Computed values

- ordered Ga0.25Al0.75Sb0.25As0.75 [R3m]: hybrid DFT (HSE06) volume 24.4 Å³ per atom